Calculated properties

[CAM-B3LYP] ordered GaAs0.25Sb0.75 (I-42m, tetragonal): volume = 27.2 Å³/atom
[r2SCAN meta-GGA] BaSr2Ti3O9 (P-3m1), +1.6% biaxial strain in the (0001) plane: orientationally averaged effective hole mass (harmonic average) = 1.249 mₑ, strain energy per atom = 7.040 meV atom⁻¹, mean in-plane stress (negative in compression) = 5.976 GPa